Simulation summary

| Compound | Space group | Case | Functional | Computed electronic band gap [eV] |
|---|---|---|---|---|
| (100) Ba1 Ca2 O1 Sb2 Sr1 surface | I4mm, No. 107 | d_slab = 4.8 Å | HISS | 1.19 |
| Nb-Au compound NbAu5 | P2/m, No. 10 | - | optPBE-vdW | 0.00 |
| CdGa4Bi4S | R3m | (010) surface, 6.6 Å film | HISS | 0.82 |
| TlTaF6 (thallium tantalum fluoride) | R-3m, No. 166 | (11-20) face, d_slab = 7.8 Å | HSE06 hybrid DFT | 6.44 |
| Y3Sb2Te | - | (10-10) film, about 11 Å thick ({211} on the underlying cubic axes) | HSE06 hybrid DFT | 0.00 |
| Ru-Cu-Al compound Ru2CuAl3 | P4/mmm, No. 123 | (101) face, d_slab = 11.4 Å | AM05 | 0.00 |
| Ga7Al3 | C2/m | - | SOGGA | 0.00 |
| Nb-Ag-In compound NbAgIn | Cmcm, No. 63 | - | r2SCAN meta-GGA | 0.00 |
| (100) N1 Si1 Zr3 surface | Cmcm, No. 63 | d_slab = 5.1 Å | HSE06 hybrid DFT | 0.00 |
| Sn2PtS4Se2 | Cm | - | GLLB-SC | 1.84 |
| CaPtP (calcium platinum phosphide) | P2_13, No. 198 | - | HSE06 hybrid DFT | 0.00 |
| LiCuGa2Se4 (lithium copper gallium selenide) | I-42m, No. 121 | - | HSE06 hybrid DFT | 1.63 |
| WFe2Al | P4/mmm | (110) surface, 4.0 Å film | DFT (PBEsol) | 0.00 |
| Ti2WGe2 (titanium tungsten germanide) | P4/mbm, No. 127 | (100) face, d_slab = 13.2 Å | r2SCAN+SOC | 0.00 |
| FrTlCl3 | Fm-3m | (110) surface, 15.6 Å film | r2SCAN meta-GGA | 1.48 |
| Mg3RhPt2In3 | P-62m | (10-10) surface, 20.0 Å film | HSE12 | 0.00 |